Computed values

* CoSeS (P213, no. 198), (100) slab, slab: large: DFT-r2SCAN DFT-r2SCAN COOH adsorption energy -0.59 eV, DFT-r2SCAN HCOO adsorption energy -0.90 eV, adsorption energy of COOH relative to that of HCOO at the r²SCAN level 0.31 eV
* Sr3Ag9S8 (Pc, no. 7), (100) slab: DFT-r2SCAN DFT-r2SCAN COOH adsorption energy -1.06 eV, DFT-r2SCAN HCOO adsorption energy 0.10 eV, adsorption energy of COOH relative to that of HCOO at the r²SCAN level -1.160 eV
* CsAg2Se2 (I4/mmm, no. 139), slab: large: DFT-r2SCAN (remark: −0.96 eV on another face) DFT-r2SCAN COOH adsorption energy -1.30 eV